Simulation summary

FeGa₂Se₂S₂ (space group C2, No. 5) / r²SCAN / formation energy per atom -0.67 eV/atom
Cs₃W₂NCl₁₀ (space group I4/mmm, No. 139) / r²SCAN+U+rVV10 / formation energy per atom -1.51 eV/atom
NaPr₃Ge₄O₁₃ (space group P-1, No. 2) / r²SCAN / formation energy per atom -2.58 eV/atom
Li₄RhAgSn₂ (space group P-4m2, No. 115) / r²SCAN / formation energy per atom -0.43 eV/atom